MgInGaS4 in P4122 by r2SCAN meta-GGA -> crystallographic density D<sub>x</sub> 3.89 g/cm3, energy above the lowest-energy combination of other phases 36 meV/atom, energy of cohesion 3.71 eV/atom
Hf4Zr3SbO16 in P1 by r2SCAN meta-GGA -> crystallographic density D<sub>x</sub> 8.17 g/cm3, energy above the lowest-energy combination of other phases 61 meV/atom, energy of cohesion 7.20 eV/atom